1. tetragonal SrTiO3 [I4/mcm], Ag on Ti's site, charge -2, spin 1/2, about Ci symmetry, nucleus: Ag with 6 O at 2.07 to 2.24 Å, part of the defect and with the most spin: PBEsol on HSE06 geometries (remark: some of the distortion may be the host's own) net spin on the atom (in its Voronoi cell) 0.451 electrons
2. Ta3N5 (amorphous), one He atom, at one cell's bottleneck, in a ring of 4 Ta and 4 N atoms, centred 1.82 Å from the nearest atom of the undisturbed glass, closest contact He to N 2.04 Å: transition-state theory on r²SCAN+rVV10 (remark: not checked against measurements; a learned potential made the glass; uncertain by an order of magnitude or more; a real film may be far more permeable) log10 of the permeability in mol/(m s Pa) (that cell's, dilute gas, 25 °C) -43.7, log10 of the permeability in mol/(m s Pa) (that cell's, dilute gas, 200 °C) -32.5, log10 of the permeability in mol/(m s Pa) (that cell's, dilute gas, 400 °C) -26.8
3. MgZnSe2 [P-4m2, tetragonal], tungsten at the magnesium position, an ordered alloy: DD-RSH-CAM (remark: a charge may not be stable) highest stable charge 3 e
4. interstitial O near the interface of monoclinic HfO2(001) on amorphous SiO2, 5.2 Å into the amorphous SiO2 from interface 2, bonded to 1 O + 2 Si at charge +1, bonded to 2 Si at charge -2: HISS (remark: one site in one model; the same calculation in HSE06 missed its lab check) effective correlation energy U (charge 0) 3.25 eV
5. gaseous WF3Cl3, name: trichlorotrifluorotungsten: binary-encounter-Bethe (BEB) theory on G0W0 levels//ωB97X-D3(BJ) (remark: not checked against measurements) total electron-impact ionization cross section at 12 eV 0.0132 Å², total electron-impact ionization cross section at 15 eV 1.28 Å², total electron-impact ionization cross section at 20 eV 4.76 Å², total electron-impact ionization cross section at 30 eV 10.3 Å², total electron-impact ionization cross section at 50 eV 15.3 Å², total electron-impact ionization cross section at 70 eV 16.8 Å²
6. zinc-blende InP [F-43m], C on P's site next to a vacancy of P, charge 0, C1 symmetry, local vibrational mode: the 2nd highest of 3: HSE06 at r²SCAN's lattice harmonic wavenumber (64-site cell, one k-point) 540 cm-1
7. In-Ga-O in the amorphous phase (In:Ga at. ratio 1:2), O atom (bonded to 2 In and 1 Ga; 2.34 Å from the defect) at an O vacancy (charge +2; the missing O was bonded to 2 In and 1 Ga; nearest metals In at 2.1 Å, Ga at 2.2 Å, In at 2.5 Å, In at 2.9 Å and In at 3.1 Å): LAK on r²SCAN geometries (remark: such values missed their lab check; a learned potential made the glass; includes a lasting rearrangement of the glass) quadrupole coupling C_Q of ¹⁷O 5.41 MHz
8. Gd substituting for Zr at the 180° domain wall on (100) in ferroelectric orthorhombic (Pca2_1) ZrO2, with the tetragonal pattern kept and the polar layers in register, charge -1, defect at (0, 0, 0) of the non-polar parent's cell, one defect per 51 Å² of wall: LDA on r²SCAN+rVV10 geometries (remark: not checked against measurements; the fixed cell favours places midway through a step; uncorrected for its images' field, which can attract the wall) binding energy to the wall (positive if they attract) 0.066 eV